Simulation summary

MoP [P-6m2, hexagonal], WC-type structure, in shear on (0001) along [2-1-10], other stresses relaxed by r2SCAN meta-GGA (remark: past the first instability in r2SCAN) -> shortest Mo-P distance (among the unstrained crystal's neighbours, at the highest stress) 2.3 Å, longest Mo-P distance (among the unstrained crystal's neighbours, at the highest stress) 2.86 Å